CCSD(T)//ωB97X-D3(BJ) predicts that gaseous SiH3(NCO) (name: (isocyanato)silane) (remark: not checked against measurements) has a first vertical ionization energy of 11.23 eV and an adiabatic IP of 10.89 eV. CCSD(T)//ωB97X-D3(BJ) predicts that gaseous FNO2 (name: nitryl fluoride) (remark: not checked against measurements) has a first vertical ionization energy of 13.45 eV, an IE_ad (cation made up of loosely associated fragments) of 11.72 eV, an adiabatic EA with a considerably stretched optimized anion of 1.73 eV and a VDE at the anion's greatly elongated equilibrium geometry of 3.66 eV. ωB97M-V//ωB97X-D3(BJ) gives gaseous B(OEt)3 (name: triethoxyborane (TEB)) (remark: not checked against measurements) a first vertical ionization energy of 10.18 eV and an adiabatic IP of 9.64 eV. B2GP-PLYP-D3(BJ)//ωB97X-D3(BJ) predicts that gaseous GeH2(GeH3) (name: (germyl)dihydridogermanium) (remark: not checked against measurements) has a first vertical ionization energy of 8.12 eV, an adiabatic IP of 7.37 eV, a vertical EA of 1.19 eV, an adiabatic electron affinity of 1.99 eV and a vertical detachment energy (VDE) of the anion of 2.68 eV. B2GP-PLYP-D3(BJ)//ωB97X-D3(BJ) predicts that gaseous GeCl4(NH3) (name: amminetetrachlorogermanium) (remark: not checked against measurements) has a first vertical ionization energy of 10.80 eV, a vertical EA of 0.63 eV, an adiabatic EA (anion relaxes to weakly associated fragments) of 1.95 eV and an anion VDE (anion is a weakly bound complex of fragments) of 3.62 eV. PBE0-D3(BJ)//ωB97X-D3(BJ) predicts that gaseous ReBr5 (name: rhenium pentabromide) (remark: not checked against measurements) has a first vertical ionization energy of 8.80 eV, an adiabatic IP of 8.86 eV, a vertical EA of 3.28 eV, an adiabatic electron affinity of 3.77 eV and a vertical detachment energy (VDE) of the anion of 4.20 eV. PBE0-D3(BJ)//ωB97X-D3(BJ) gives gaseous TiF3 (name: titanium trifluoride) a first vertical ionization energy of 9.79 eV. r2SCAN-D4//ωB97X-D3(BJ) predicts that gaseous Pd(CO) (name: carbonylpalladium) (remark: not checked against measurements) has a first vertical ionization energy of 8.74 eV, an adiabatic IP of 8.76 eV, a vertical EA of 0.64 eV, an adiabatic electron affinity of 0.69 eV and a vertical detachment energy (VDE) of the anion of 0.66 eV. CCSD(T)//ωB97X-D3(BJ) gives gaseous PH2Cl (name: chlorophosphine) a first vertical ionization energy of 10.29 eV. r2SCAN-D4//ωB97X-D3(BJ) gives gaseous i-C3F7CN (name: heptafluoroisobutyronitrile) (remark: this method's mean absolute error is over its lab check's limit) a first vertical ionization energy of 12.51 eV. r2SCAN-D4//ωB97X-D3(BJ) gives gaseous N2 (name: nitrogen) (remark: this method's mean absolute error is over its lab check's limit) a first vertical ionization energy of 15.58 eV. r2SCAN-D4//ωB97X-D3(BJ) predicts that gaseous MoSCl3 (name: trichlorosulfidomolybdenum) (remark: not checked against measurements) has a first vertical ionization energy of 8.18 eV, an adiabatic IP of 8.05 eV, a vertical EA of 2.56 eV, an adiabatic electron affinity of 2.95 eV and a vertical detachment energy (VDE) of the anion of 3.11 eV. B2GP-PLYP-D3(BJ)//ωB97X-D3(BJ) gives gaseous SOCl (name: chlorooxosulfur) (remark: not checked against measurements) a first vertical ionization energy of 9.65 eV, an adiabatic IP of 9.51 eV and a vertical EA of 1.42 eV. ωB97M-V//ωB97X-D3(BJ) gives gaseous CoOBr (name: bromooxocobalt) (remark: not checked against measurements; the double hybrid and the other functionals disagree; spin-contaminated) a first vertical ionization energy of 10.50 eV. PBE0-D3(BJ)//ωB97X-D3(BJ) gives gaseous SnH2(NH3) (name: amminedihydridotin) (remark: not checked against measurements) a first vertical ionization energy of 7.67 eV, an adiabatic IP of 7.23 eV, an adiabatic EA (anion relaxes to weakly associated fragments) of 0.63 eV and an anion VDE (anion is a weakly bound complex of fragments) of 1.44 eV. PBE0-D3(BJ)//ωB97X-D3(BJ) gives gaseous Hf(OMe)4(OH2) (name: aquatetramethoxohafnium) (remark: not checked against measurements) a first vertical ionization energy of 8.93 eV and an adiabatic IP of 8.25 eV. ωB97M-V//ωB97X-D3(BJ) gives gaseous InCl2(dmae) (name: dichloro(2-dimethylaminoethoxo)indium) (remark: not checked against measurements) a first vertical ionization energy of 9.53 eV, an IP_ad (cation rearranges during geometry optimization) of 8.61 eV, an adiabatic electron affinity of 1.22 eV and a vertical detachment energy (VDE) of the anion of 2.45 eV. CCSD(T)//ωB97X-D3(BJ) predicts that gaseous Ru(O)H2 (name: dihydridooxoruthenium) (remark: not checked against measurements; spin-contaminated) has a first vertical ionization energy of 9.15 eV. PBE0-D3(BJ)//ωB97X-D3(BJ) predicts that gaseous HfCpH3 (name: (cyclopentadienyl)trihydridohafnium) (remark: not checked against measurements) has a first vertical ionization energy of 9.50 eV, an IP_ad (cation rearranges during geometry optimization) of 7.79 eV, a vertical EA of 0.18 eV, an adiabatic electron affinity of 0.40 eV and a vertical detachment energy (VDE) of the anion of 0.62 eV. ωB97M-V//ωB97X-D3(BJ) gives gaseous AgCl(PMe3) (name: chloro(trimethylphosphine)silver) (remark: not checked against measurements) a first vertical ionization energy of 9.02 eV and an adiabatic IP of 8.66 eV. B2GP-PLYP-D3(BJ)//ωB97X-D3(BJ) gives gaseous GeCl2(py) (name: dichloro(pyridine)germanium) (remark: not checked against measurements) a first vertical ionization energy of 8.73 eV, an adiabatic IP of 7.99 eV, a vertical EA of 0.47 eV, an adiabatic electron affinity of 0.96 eV and a vertical detachment energy (VDE) of the anion of 1.28 eV. CCSD(T)//ωB97X-D3(BJ) gives gaseous Rh(OH)3 (name: trihydroxorhodium) (remark: not checked against measurements) a first vertical ionization energy of 9.33 eV, an adiabatic IP of 9.17 eV, a vertical EA of 0.86 eV, an adiabatic electron affinity of 2.02 eV and a vertical detachment energy (VDE) of the anion of 2.94 eV. r2SCAN-D4//ωB97X-D3(BJ) gives gaseous SnH3(CF3) (name: trihydrido(trifluoromethyl)tin) (remark: not checked against measurements) a first vertical ionization energy of 10.89 eV, an adiabatic IP of 9.66 eV, an adiabatic electron affinity of 0.42 eV and a vertical detachment energy (VDE) of the anion of 1.91 eV. ωB97M-V//ωB97X-D3(BJ) gives gaseous HfI2 (name: hafnium diiodide) (remark: not checked against measurements; spin-contaminated) a first vertical ionization energy of 7.87 eV, an adiabatic IP of 7.43 eV and an adiabatic electron affinity of 1.47 eV.